DFT results

Task: estimate the r2SCAN+rVV10 result for CsRbSn2Br6 (space group Amm2).
Answer: magnetic moment 0.0 μB/atom

Task: estimate the r²SCAN result for SrY4As4 (space group I4/mmm).
Answer: formation energy -1.6 eV/atom

Task: estimate the r²SCAN result for ZrVSb (space group I4/mmm, tetragonal).
Answer: width of the hyperbolic range of photon energy 0.00 eV and least plasma energy over polarisations 2.44 eV

Task: estimate the r2SCAN+rVV10 result for CsScS2 (space group P63/mmc, hexagonal) (remark: without LO-TO splitting).
Answer: highest zone-center phonon 368 cm-1

Task: estimate the r2SCAN+rVV10 result for wulfenite (PbMoO4) (space group I41/a, tetragonal).
Answer: density 6.92 g/cm³ and cohesive energy 5.42 eV/atom
In experiments on it, the density is 6.95 g/cm³ (X-ray density).

Task: estimate the r²SCAN result for KBeB3N4 (space group P1, triclinic) (temperature: 300).
Answer: lattice thermal conductivity in its best direction at 300 K by the Boltzmann equation in r2SCAN 25.91 W/(m K), mean lattice thermal conductivity with one isotope of each element at 300 K by the Boltzmann equation in r2SCAN 19.58 W/(m K), share of the heat-carrying phonons' scattering that is by four-phonon collisions at 300 K by the Boltzmann equation in r2SCAN 14 % and free path beyond which half of the heat is carried at 300 K by the Boltzmann equation in r2SCAN 17.4 nm

Q: What does PBEsol give for Nb3Si2 (space group P4/mbm, tetragonal)?
A: The logarithmic mean energy of the phonons that couple is 20.3 meV, the London penetration depth without defects is 62 nm, the coherence length without defects is 58 nm, the spread of the superconducting gap over the Fermi surface is 39 % and the product of λ and the phonons' mean square energy is 395 meV².

Q: What does r²SCAN give for K2LiAlF6 (space group P-3m1, trigonal)?
A: The density is 2.83 g/cm³, the energy above competing phases is 57 meV/atom and the cohesive energy is 4.65 eV/atom.
In experiments on K2LiAlF6 (high-temperature form, P3m1), the density is 2.998 g/cm³ (single crystal, X-ray density, X-ray diffraction).

Task: estimate the r²SCAN result for YPt2B2C (space group I4/mmm, tetragonal).
Answer: volume 13 Å³/atom

Q: What does PBEsol with the coupling to phonons give for LiSn2P2 (space group R-3m, rhombohedral)?
A: The Sommerfeld coefficient γ is 5.59 mJ/(mol K²).

Q: What does HSE06 give for wurtzite BSb?
A: The magnetic moment is 0.0 μB/atom.

Task: estimate the PBEsol result for CsRbS (space group P4/nmm).
Answer: density 3.75 g/cm³

Q: What does r2SCAN+rVV10 give for α-Na2B4O7?
A: The formation energy is -2.5 eV/atom.
Experiment gives it a formation enthalpy of -786.4 kcal/mol (β, triclinic).

Task: estimate the HSE06 result for perovskite KZnF3 (space group Pm-3m, cubic).
Answer: theoretical least direct gap 8.20 eV

Task: estimate the r²SCAN result for Y2RhAl (space group Fm-3m, cubic).
Answer: resistivity at 300 K 29 μΩ cm

Q: What does Boltzmann equation in r2SCAN give for HgIn2S4 (space group Fd-3m) (temperature: 300)?
A: The mean lattice thermal conductivity in r2SCAN at 300 K is 1.59 W/(m K).